{"compound": "ZnO", "system": "vacancy-S pair (V_{Zn}–S_{O}), charge state -2, Cs symmetry", "method": "r2SCAN", "average S–Zn bond length over 3 bonds to the defect S [angstrom]": 2.244, "total spin moment m_spin [μ_B]": 0}